crystal & symmetry & measured & functional & remark & energy of formation [eV/atom] \\
\hline
Fe$_{3}$Co$_{2}$Ni & P4/mmm & - & PBE & - & -0.01 \\
tetragonal diplatinum silicide & - & formation enthalpy -213 kJ/mol (298 K) & r²SCAN & - & -0.77 \\
Na$_{3}$Ag$_{3}$O$_{2}$I$_{2}$ & P$\bar{4}$m2 & - & PBEsol & - & -0.77 \\
Bi$_{2}$Sb$_{2}$SeTe$_{5}$ & Cm & - & revPBE+D3 & doubtful: it includes the strain energy of another functional's geometry & -0.19 \\